Zr₀.₆Sn₀.₄O₂ on top of 3C-SiC | dielectric-dependent PBE0 (remark: a learned potential made the glass; this method failed its lab check) | theoretical electronic band gap of the insulating layer 4.632 eV
Ga₀.₈Nb₀.₂O₁.₇ on top of 4H-SiC | dielectric-dependent PBE0 (remark: a learned potential made the glass) | theoretical electronic band gap of the insulating layer 5.406 eV